DFT results

DFT (r2SCAN) run on MnNi2Be2 (P4/mmm) finished: D_calc = 6.55 g/cm^3, atomization energy per atom = 4.37 eV/atom, total density of states (TDOS) at E_F = 0.375 per eV per atom
r2SCAN+rVV10 run on RbBF4 (I-42m) finished: net magnetic moment μ = 0.00 Bohr magnetons per atom
DFT (PBE) run on PbGaB2O5F (Pmn21) finished: formation enthalpy = -2.10 eV/atom
DFT (r2SCAN) run on Ca2La3Fe3O12 (P1) finished: formation enthalpy = -2.75 eV/atom